Simulation summary

At the LDA level, Sr2HfSnO6 (C2/m, no. 12) shows a computed direct gap E_g,dir of 4.073 eV.
At the PBE+D3(BJ) level, HfTiSSe3 (P3m1, no. 156) (on the lattice of HfZrSSe3) shows a mean NN distance of 2.592 angstrom and an average Ti-site bond length (6 nearest neighbors) of 2.545 angstrom.
At the PBE level, CuPt-ordered In0.5Ga0.5Sb (R3m, no. 160) (at 1.5 GPa) shows a V/N of 31.9 A^3/atom.
According to LDA, Ge3C (P-4m2, no. 115) has an elastic stiffness constant C44 of 84.78 GPa, a Poisson's ratio (Voigt–Reuss–Hill average) of 0.226, an empirical Vickers hardness estimate of 10.27 GPa, a speed of sound (longitudinal, polycrystalline) of 5.810 km s⁻¹, a transverse sound velocity v_t of the polycrystalline aggregate of 3.457 km s⁻¹ and a θ_D from elastic constants of 445.2 K.